Computed values

Calculations on an N atom (in C2H6N; bonded to 2 C, and to Si of the surface) of reacted Zr(NMe2)4 (split into C6H18FN3Zr (with F from the slab, on O and Si) and C2H6N (on Si)) on SiO₂(101) (α-cristobalite, 4.9 F nm⁻²) (coverage 0.61 × 10¹⁴ cm⁻²) with r2SCAN ΔSCF on r2SCAN+rVV10 geometries (remark: its lab check passed, but had no case like this; other products may be lower) yield a core-level N 1s binding energy (from the vacuum level of the adsorbate-free surface, calibrated to one measured line) of 405.16 eV.
With PBEsol ΔSCF on r2SCAN+rVV10 geometries, we obtain for a surface N atom (bonded to 2 Si, and to Si of the adsorbate; 0.3 Å below the adsorbate-free surface's top heavy atom) beside intact adsorbed SiHCl3 on clean (0001) surface of β-Si₃N₄ (coverage 0.67 × 10¹⁴ cm⁻²) (remark: its lab check passed, but had no case like this; the surface is metastable, as it has a lower form; at best metastable, as a reacted form is lower) a core-level N 1s binding energy (from the vacuum level of the adsorbate-free surface, calibrated to one measured line) of 403.99 eV and a core-level N 1s binding-energy shift (relative to the substrate's own line) of 1.18 eV.
With r2SCAN ΔSCF on r2SCAN+rVV10 geometries, we obtain for an N atom (bonded to H and 2 C, and to Hf of the surface; donating an H bond to O) of intact adsorbed HNEt2 on hydroxylated monoclinic HfO2(-111), with 2.3 terminal OH and 2.3 bridging OH per nm² (coverage 0.76 per nm²) (remark: its lab check passed, but had no case like this) a core-level N 1s binding energy (from the vacuum level of the adsorbate-free surface, calibrated to one measured line) of 404.30 eV.
Calculations on a surface N atom (bonded to 3 Ga, and to Al of the adsorbate; 0.1 Å above the adsorbate-free surface's top heavy atom; one of 2 alike) beside reacted AlEt3 (split into C2H5Al (on Ga and N) and 2 × C2H5 (on Ga)) on GaN(101̄0) (clean surface) (coverage 1.01 × 10¹⁴ cm⁻²) with r2SCAN ΔSCF on r2SCAN+rVV10 geometries (remark: its lab check passed, but had no case like this; other products may be lower) yield a core-level N 1s binding energy (from the vacuum level of the adsorbate-free surface, calibrated to one measured line) of 401.59 eV, a core-level N 1s binding-energy shift (relative to the substrate's own line) of -0.20 eV, an initial-state part of the N 1s shift (relative to the substrate's own line) of -0.35 eV and a final-state (screening) part of the N 1s shift (relative to the substrate's own line) of 0.15 eV.
With PBEsol ΔSCF on r2SCAN+rVV10 geometries, we obtain for an N atom (in C12H33HfN4; bonded to 2 C and Hf, and to Ga of the surface) of reacted Hf(NEtMe)4 (turned into C12H33HfN4 (with H from the slab, on Ga and O)) on amorphous InGaZnO₄ surface with OH at an areal density of 6.9 nm⁻² (coverage 0.43 × 10¹⁴ cm⁻²) (remark: its lab check passed, but had no case like this; one small patch, and a learned potential made the glass; the surface is metastable, as it has a lower form; other products may be lower) a core-level N 1s binding energy (from the vacuum level of the adsorbate-free surface, calibrated to one measured line) of 403.29 eV.